| Formula | Case | Functional | Average Si–N bond length over 3 bonds to the defect Si [Å] | Total magnetic moment (spin contribution) [μB] |
|---|---|---|---|---|
| AlN (aluminum nitride) | defect pair of a Si atom occupying an Al lattice site and a N vacancy (Si$_{Al}$–V$_{N}$), charge state 0, C_3v symmetry | DFT (r2SCAN) | 1.833 | 0 |